Computed values

Crystal; Space group; System; Theory; Remark; Result
gaseous MoCpCl2⁺; -; triplet, cation of: dichloro(cyclopentadienyl)molybdenum; ωB97X-D3(BJ); -; zero-point energy 2.416 eV
amorphous Ir65O35; -; melt-quenched; LDA on PBEsol geometries; "its elements have begun to separate, so it may depend on the cell's size; a learned potential made the glass"; density of states at the Fermi level 0.84 states/(eV atom)
InGaZnO4; P2/m; Re on Ga's site, with its cations ordered, net spin 0 μB at charge +4 and 1 μB at charge +3; HISS; an unsure charge correction; "mass-weighted displacement ΔQ between the charge states (+4/+3) 4.37 amu^½ Å; largest displacement of an atom between the charge states (+4/+3) 0.37 Å"
substitutional Bi on the Ta site in amorphous Ta2N; -; averaged over sites; r2SCAN meta-GGA; a learned potential made the glass; "Bader charge of Bi -0.26 e; Bader volume of Bi 22.8 Å³; magnetic moment of Bi 0.0 μB; distance from Bi to its nearest atom 2.61 Å"
the gas-phase silylation Sn(CH3)4 + SiH4 → Sn(SiH3)(CH3)3 + CH4; -; -; CCSD(T)//ωB97X-D3(BJ); "not checked against measurements; its basis overbinds saddles with such heavy atoms, so the barrier is probably too low"; activation enthalpy at 298 K (from separated reactants, singlet path) 278.2 kJ/mol
H3O⁺-assisted cleavage of the Si–O bond by HF in water for the Si(OH)2F-OSiH3 cluster model of SiO2; -; 1 M pre-complexed etchant, +3 explicit H2O, associative route; ωB97M-V/SMD//B3LYP-D4; this method missed its lab check; "electronic energy of the reactant complex relative to the separated reactants -39.6 kJ/mol; electronic energy of the first transition state relative to the separated reactants (Si-F forms and H transfer) -19.6 kJ/mol; electronic energy of the first intermediate relative to the separated reactants (adduct) -58.2 kJ/mol; electronic energy of the second transition state relative to the separated reactants (H transfer) -37.7 kJ/mol; electronic energy of the second intermediate relative to the separated reactants (adduct) -43.8 kJ/mol; electronic energy of the third transition state relative to the separated reactants (Si-O breaks) -34.3 kJ/mol"
the reaction SiBr2N(CH3)2* → N(CH3)2* + SiBr2* on Si-terminated Mo3Si(110); -; -; harmonic transition-state theory on RPBE//rev-vdW-DF2; -; "log10 of the forward rate constant in s⁻¹ (200 °C) 8.0; log10 of the forward rate constant in s⁻¹ (300 °C) 8.9; log10 of the forward rate constant in s⁻¹ (400 °C) 9.6; log10 of the backward rate constant in s⁻¹ (300 °C, per site at unit coverages) 9.9"
transition state of the gas-phase ligand exchange Cu(acac)2 + SiH2Cl2 → Cu(acac)Cl + SiH2ClOC(CH3)(CHC(CH3)(O)); -; "doublet path; acac: acetylacetonate"; ωB97X-D3(BJ); -; "magnitude of the imaginary frequency 53 cm-1; O-Si distance (additional bond between the two reactants) 1.99 Å; O-Si Mayer bond order (additional bond between the two reactants) 0.46; total Hirshfeld charge on the first reactant's atoms 0.43 e; net spin population on the first reactant's atoms 0.95"
SiO2 on polar-face GaN; -; "Si atom (bonded to 3 O at 1.60 to 1.66 Å and 1 Ga at 2.62 Å; 1.5 Å from the defect's centre; 1.8 Å into the amorphous SiO2 from the interface at the Ga face (0001) of GaN) at an O vacancy (charge 0; 1.2 Å into the amorphous SiO2 from the interface at the Ga face (0001) of GaN) in a stack"; r²SCAN ΔSCF on HSE06 geometries; "atoms' shifts narrowly missed their lab check; one small model of the interface; the frozen core made Si's shifts 12% too large in test molecules"; core-level Si 2p binding-energy shift (relative to the mean line inside the amorphous SiO2 without the defect) -1.46 eV
Mo; Im-3m; step along [010] on the (100) surface, unreconstructed, one layer high, from the vicinal (901) surface with terraces 14.1 Å wide; LDA on rescaled PBEsol geometries; "the same calculation in r2SCAN+rVV10 missed its lab check; not converged with the slab's thickness or the k-mesh"; "step formation energy per period 27 meV; step formation energy per length 8.6 meV/Å"
Si(100)-(2×1), with one OH and one H on each dimer, and every OH on the same side of the row; -; reaction O-H* + SiH3(NiPr2) → O-SiH3* + HNiPr2 (first ligand exchange), 1.18 nm² cell; r²SCAN+rVV10; its k-points omit Γ, so the gap may be too wide; lowest unoccupied level of the slab (after the step, with any gaseous product gone, relative to vacuum) -3.43 eV
gaseous ZnH(OiPr); -; name: hydrido(isopropoxo)zinc; ωB97X-D3(BJ); -; zero-point energy 2.851 eV
S–Mn pair (neutral atoms, isolated); -; lowest of the calculated electronic states; scalar-relativistic r²SCAN; -; "highest occupied orbital energy (1.1 Å apart) -5.04 eV; highest occupied orbital energy (1.2 Å apart) -4.66 eV; highest occupied orbital energy (1.3 Å apart) -4.63 eV; highest occupied orbital energy (1.4 Å apart) -4.73 eV; highest occupied orbital energy (1.5 Å apart) -4.89 eV; highest occupied orbital energy (1.6 Å apart) -5.05 eV"
the aqueous reaction H2O2 + SiH3(GeH3) → H2O + GeH2(OH)(SiH3); -; undissociated molecules at 1 mol/L in pure water, no explicit solvent; ωB97M-V/SMD//B3LYP-D4; checked against only a few measurements; "Gibbs energy of reaction at 25 °C -351.4 kJ/mol; electronic energy of reaction -367.7 kJ/mol"
aqueous cleavage of the Si-O bond of Si(OH)F2-OSiH3 (a cluster model of SiO2) by water (helped by acetic acid); -; 3 additional explicit H₂O, etchant at 1 mol L⁻¹, associative reaction path; LC-ωPBE-D3(BJ)/SMD//B3LYP-D4; this method missed its lab check; "Gibbs energy of the reactant complex relative to the separated reactants (25 °C) 13.5 kJ/mol; Gibbs energy of the first transition state relative to the separated reactants (Si-O forms, 25 °C) 35.3 kJ/mol; Gibbs energy of the first intermediate relative to the separated reactants (adduct, 25 °C) 15.2 kJ/mol; Gibbs energy of the second transition state relative to the separated reactants (2 H transfers, 25 °C) 26.9 kJ/mol; Gibbs energy of the second intermediate relative to the separated reactants (adduct, 25 °C) 24.4 kJ/mol; Gibbs energy of the third transition state relative to the separated reactants (H transfer, 25 °C) 36.9 kJ/mol"
magnesium-doped ZrO2 in the polar Pca2_1 phase, Mg on 3.12% of cation sites with compensating V_O on 1.56% of O sites; -; film orientation (111), biaxial strain +3%, one Zr31MgO63 SQS, switching path: uniform, polar ↔ spacer layer swap; DFT-LDA; "the same calculation in r2SCAN+rVV10 missed its lab check; the polar phase is strongly distorted; real films switch at far lower fields"; "intrinsic coercive field from the path's steepest slope (forward) 8.0 MV/cm; intrinsic coercive field from the path's steepest slope (backward) 3.7 MV/cm"
clean W(110) single-crystal surface; -; ordered monolayer of the alkyne C6H10 (R-C≡CH → RCC* + ½ H2, R = butyl), molecular coverage 4.72 nm⁻², 1 per periodic cell; optB88-vdW on rev-vdW-DF2 geometries; "not checked against measurements; noisy by about 0.05 eV"; work function of the uncoated surface 5.07 eV
Al(acac)I* → AlI* + acac* on the Al/Co-terminated CoAl(110) surface; -; acac: acetylacetonate; r²SCAN+rVV10//rev-vdW-DF2; "the same calculation in rev-vdW-DF2 missed its lab check; a pose with a barely broken bond is lower; the saddle has no imaginary mode on a rigid slab; DFT didn't follow the whole path; the slab's lower magnetic state isn't used"; activation barrier from the adsorbed reactant 0.95 eV
a-InGaZnO (In:Ga:Zn = 1:3:6); -; "O atom (neighbours Ga at 1.90 Å (which has 4 O), Zn at 1.96 Å (3 O), Zn at 2.03 Å (5 O), Zn at 2.07 Å (3 O); 2.93 Å from the defect) at an O vacancy (charge 0; the missing O was bonded to 1 Ga and 3 Zn; nearest metals Ga at 1.6 Å, Zn at 1.6 Å, Zn at 1.9 Å, Zn at 2.5 Å and Zn at 3.3 Å)"; LAK ΔSCF on r²SCAN geometries; "not checked against measurements; a learned potential made the glass"; core-level O 1s binding-energy shift (relative to its element's mean in the defect-free film) 0.25 eV
(101) face of alpha-cristobalite SiO2 carrying 4.9 hydroxyls per square nanometre as single silanols; -; "C atom (in C8H23HfN4; bonded to 2 H, N and C; one of 2 alike) of the adsorbed product of the step O-Hf(NEtMe)3* + Me2NNH2 → O-Hf(NEtMe)2(NHNMe2)* + HNEtMe (earlier: Hf(NEtMe)4 binds at O-H and loses NEtMe as HNEtMe), surface concentration Γ = 0.61 nm⁻²"; r²SCAN ΔSCF on r²SCAN+rVV10 geometries; "its lab check passed, but had no case like this; the product may have lower forms"; core-level C 1s binding energy (from the vacuum level of the adsorbate-free surface, calibrated to one measured line) 290.51 eV
an isolated pair of neutral F and Y atoms; -; lowest electronic state found, head-on collision, by centre-of-mass energy; scalar-relativistic PBE0; not checked against measurements; "distance of closest approach (at 1 eV) 1.398 Å; distance of closest approach (at 3 eV) 1.356 Å; distance of closest approach (at 10 eV) 1.251 Å; distance of closest approach (at 30 eV) 1.084 Å; distance of closest approach (at 100 eV) 0.860 Å; distance of closest approach (at 300 eV) 0.661 Å"
scandium trialuminide; Pm-3m, no. 221; Sc-site Ni at the (111) superlattice intrinsic stacking fault, rigid-body shift (1/3)[-1-12]; PBEsol on r²SCAN geometries; "not checked against measurements; the reference site may not be converged; a lower structure may be missing"; segregation energy (on the site nearest the fault plane, negative if bound) -0.428 eV
fluorinated rutile SnO2(110), with 9.3 F per nm²; -; top Sn atom (originally bonded to 5 O and 1 F) carrying 4 hfac (the surface has 4 F fewer), 1.29 nm² cell; r²SCAN+rVV10; "a state may be metastable; crowded by its periodic images; sensitive to the slab's thickness"; "Bader charge of the Sn atom 2.72 e; total Bader charge of the ligands -2.72 e; outward displacement of the Sn atom 3.98 Å; length of the Sn atom's shortest bond to the surface 2.05 Å; number of the Sn atom's remaining bonds to the surface 1"
scandium monosilicide (110) surface; Cmcm, no. 63; outer planes as cut: Sc/Si/Si/Sc at depths of 0.0/1.0/1.6/2.7 Å, axes: 4.0 × 9.9 × 3.7 Å; RPBE//rev-vdW-DF2; not checked against measurements; work function 2.31 eV
MoOCl4 adsorbed on hydroxylated anatase TiO2(001), with 4.7 terminal OH per nm²; -; coverage 0.78 per nm², intact; rev-vdW-DF2//r²SCAN+rVV10; "not checked against measurements; the real surface's reconstruction is left out"; adsorption energy (negative if bound) -0.90 eV
Co(0001) with 1.2 Br/nm² on the terrace; -; etch step *Co + *Br → CoBr(g) (the Co is an adatom, and takes Br from the terrace), 0.84 nm² surface cell; r²SCAN+rVV10; not checked against measurements; activation barrier 0.13 eV
amorphous ternary oxide containing gallium and zinc in a mole ratio of 1 to 5; -; "Zn atom (with a share of the trapped electrons; neighbours O at 2.05, 2.07 and 2.21 Å; nearest metal Zn at 2.50 Å; 2.33 Å from the defect) at interstitial H (charge -1; as a hydroxyl; nearest metals Zn at 2.3 Å, Zn at 2.4 Å, Ga at 2.5 Å, Zn at 2.5 Å and Zn at 2.6 Å)"; r²SCAN ΔSCF; "not checked against measurements; a learned potential made the glass; it may ionize in a larger cell; metals trap two of the electrons, and in HSE06 such forms are almost never as stable as charge +1; includes a lasting rearrangement of the glass; without the cell's charged background, about 0.2 eV higher per unit of positive charge"; core-level Zn 2p binding-energy shift (relative to its element's mean in the defect-free film) -0.07 eV
3-atom Mo cluster on the bare GaN(10-10) surface; -; lowest-energy structure found, unreacted with the surface; r²SCAN+rVV10; "this method missed its lab check; rests on an intact structure that is metastable against reacting with the surface"; "binding energy per atom against isolated adatoms (positive if bound) 1.00 eV; energy to detach one atom as an isolated adatom 1.07 eV; energy per atom relative to the bulk metal 2.38 eV; binding energy per atom against free atoms (positive if bound) 3.61 eV"
gas-phase dissociation SnCl4(NHMe2)⁺ (in loosely held pieces) → SnCl3(NHMe2) + Cl⁺; -; -; ωB97M-V//ωB97X-D3(BJ); not checked against measurements; dissociation energy at 0 K 7.74 eV
amorphous Al2O3 with 7.2 OH per nm²; -; reaction PhPO3H2 → PC6H6O3* + H* (PhPO3H2 = phenylphosphonic acid), 1.11 nm² cell, gas at 10 Pa; transition-state theory on rev-vdW-DF2//r²SCAN+rVV10; "this method missed its lab check on sticking probabilities; includes a surface proton's move; no saddle was found; one patch of a glass that a learned potential made; the slab has a lower form"; log10 of the forward rate per site in s⁻¹, ignoring the reverse reaction (250 °C) 4.3
oxygen vacancy near the SiO2/Si(110) interface; -; 5.5 Å into the amorphous SiO2 from interface 2, site bonded to 2 Si, E_F at the VBM of Si, vs. O2 molecules; HISS; "one site in one model; not checked against measurements"; "formation energy (charge +1) 7.68 eV; formation energy (charge 0) 6.53 eV"
dissociation of MoOI2* into MoI2* and O* on Si-terminated hexagonal MoSi2(10-11); -; -; RPBE//rev-vdW-DF2; -; activation barrier from the adsorbed reactant 0.70 eV